First-principles data

Task: estimate the r²SCAN result for substitutional W on the Si site at the Si-terminated CoSi2(111)/Ta-terminated WC-type TaN(0001) coincidence interface (interfacial solute density of one atom per 0.86 nm², 7:12 surface cells in coincidence at 10.9°, TaN side strained by -2.2% and -2.2%) (remark: not checked against measurements; an idealized interface, with no sites tried inside the TaN; may depend strongly on the coverage; the conductor would break within itself first).
Answer: E_seg,FS (substitutional site in bulk CoSi2, solute on the CoSi2 fracture surface, negative if favourable) -0.32 eV